Simulation summary

* At8BeZn3 in C2: optB86b-vdW CBM effective mass 0.46 m_0
* TaRhNiCu in I-4m2: optB88-vdW average volume per atom 13.6 A^3/atom
* Sc6Se3Si2Te in C2: DFT-PBEsol (remark: doubtful: it relaxed to a cell whose proportions differ from the given one's by over 8%) formation enthalpy -1.33 eV atom⁻¹
* Ag5Au2 in C2/m: DFT-PBEsol K0 134 GPa
* Al2As4BGa in R3m: GFN1-xTB (tight binding) K0 80 GPa
* GaIn3S2Se4 in P1: hybrid DFT (HSE06) computed band gap Eg 1.91 eV
* NiSe2 in P-3m1, +2.4% (0001) biaxial strain, out-of-plane dimension fixed: DFT (LDA) mean density of states in a window of roughly ±0.2 eV centred on EF 0.488 states/eV per atom, average Fermi velocity 4.795 10⁵ m/s
* B2VW in Amm2, 10 GPa: PET-OMat-S (machine-learned potential) lowest Γ-point phonon frequency excluding acoustic modes (imaginary reported as negative) 236.9 cm⁻¹
* HfZrPtSe6 in P3m1, +0.5% biaxial strain in the (0001) plane: sX-LDA (remark: doubtful: the gap is so narrow that the bands may be crossed or inverted) computed Eg^dir 1.031 eV
* F2Fr3H in P-3m1: DFT (r2SCAN) cell parameter a 4.419 angstrom, c lattice constant 10.90 angstrom, density ρ 6.381 g/cc, mean NN distance 3.113 angstrom, average distance d_avg from Fr to the 6 nearest atoms 3.132 angstrom
* FeNbO4 in Pnc2, cell parameters taken from ScNbO4: hybrid DFT (HSE06) largest single-site spin moment (m_max) 4.231 μB
* NbPt3S8 in P-3m1, cell parameters taken from NbSn3S8: r2SCAN+rVV10 mean density of states in a window of roughly ±0.4 eV centred on EF 0.305 states/eV per atom
* LaAgSi in I41md: r2SCAN+SOC mean density of states in a window of roughly ±0.2 eV centred on EF 0.650 states/eV per atom
* L12 MnNi3 in Pm-3m: DFT (LDA) (remark: without LO-TO splitting) ω_max(Γ) 309 cm⁻¹
* CdO16W4Zn3 in P2, +1% (100) biaxial strain: DFT (r2SCAN) (remark: doubtful: two programs disagree under PBEsol) maximum distance from O to its first-shell neighbors 2.195 angstrom
* Fe3PPd in Pm-3m: hybrid DFT (HSE06) mean density of states in a window of roughly ±0.2 eV centred on EF 0.201 states/eV per atom, spin polarization near EF -49.87 %, largest single-site spin moment (m_max) 3.087 μB
* CdAgZn in P-6m2: vdW-DF3-opt2 average volume per atom 17.5 A^3/atom
* CoNi3Ta2 in R-3m: DFT (LDA) average volume per atom 12.1 A^3/atom
* Rb2AgRhH6 in P-3m1, -4.5% biaxial strain in the (0001) plane: r2SCAN+D3(BJ)-ATM average volume per atom 14.5 A^3/atom
* CsNa2O6RbZr2 in Amm2: hybrid DFT (HSE06) (remark: doubtful) hole eff. mass (directional harmonic avg.) 1.770 m_0
* SiTi2 in P-62m: optB86b-vdW average volume per atom 15.6 A^3/atom
* AsB4PSb2 in R3m, under uniaxial strain of +1% in the [11-20] direction: hybrid DFT (HSE06) lowest Γ-point phonon frequency excluding acoustic modes (imaginary reported as negative) 83.86 cm⁻¹
* BaCaCuGe in R3m: DFT-PBEsol average volume per atom 31.3 A^3/atom
* Ga3Y in Pm-3m: vdW-DF3-opt2 average volume per atom 19.1 A^3/atom